Compound	Space group	System	Functional	Result
wurtzite ZnO	P63mc, no. 186	pair made of Zn-site Cu and a Zn vacancy	PBE0	E(+/0) - E_VBM 0.74 eV; E(0/−) - E_VBM 1.11 eV; E(−/2−) - E_VBM 1.53 eV
(11-21)-oriented hexagonal LaNiIn surface	P-62m, no. 189	outermost layer half a layer of NiIn, subsurface La	r2SCAN	vacuum work function 3.4 eV
SrPd3O4	Pm-3n	(100) surface, ending in half a plane of SrPd2 over PdO4	r2SCAN	Δz of surface Sr (positive away from the slab center) 0.01 Å; Δz of surface Pd (positive away from the slab center) -0.83 Å
trigonal CaCu2S2	P-3m1, no. 164	Cu-site Co	HSE06	E(+/0) - E_VBM 0.71 eV; E_CBM - E(+/0) 1.71 eV
(11-1)-oriented monoclinic Ag2ZnMnO4 surface	P2/m, no. 10	outermost layer O, subsurface O and Ag2ZnMn	r2SCAN+U	depth of empty surface states below the conduction band minimum 0.29 eV; isotropic part of the surface stress tensor (positive for tension) 0.9 N/m
(11-20)-oriented rhombohedral ZnGaPS surface	R3m, no. 160	outermost layer ZnGaPS, subsurface ZnGaPS, from the bulk band edges	r2SCAN	VBM depth below vacuum 5.8 eV
(10-1)-oriented monoclinic Ca2MnNbO6 surface	P21/c, no. 14	outermost layer 2 O, subsurface O	r2SCAN	E_surf 1.1 J/m2
trigonal BiPoCl	P3m1, no. 156	-	r2SCAN+rVV10	E_form -0.7 eV/atom